Calculated properties

| Crystal | System | Functional | Remark | Core-level C 1s binding-energy shift (relative to C bonded to H, 2 C and Zr in gaseous ZrCp(NMe2)3) [eV] | Initial-state part of the C 1s shift (relative to C bonded to H, 2 C and Zr in gaseous ZrCp(NMe2)3) [eV] | Final-state (screening) part of the C 1s shift (relative to C bonded to H, 2 C and Zr in gaseous ZrCp(NMe2)3) [eV] |
|---|---|---|---|---|---|---|
| amorphous SiO2 with a surface OH density of 4.1 nm⁻² | C atom (in C7H11NZr; bonded to H, 2 C and Zr; one of 5 alike) of the adsorbed product of the step O-H* + O-Zr(C5H5)(NMe2)2* → (O)2Zr(C5H5)(NMe2)* + HNMe2 (earlier: ZrCp(NMe2)3 binds at O-H and loses NMe2 as HNMe2), coverage 0.69 per nm² | r2SCAN ΔSCF on r2SCAN+rVV10 geometries | not checked against measurements; one small patch, and a learned potential made the glass; the surface is metastable, as it has a lower form; the product may have lower forms | 0.82 | 1.26 | -0.44 |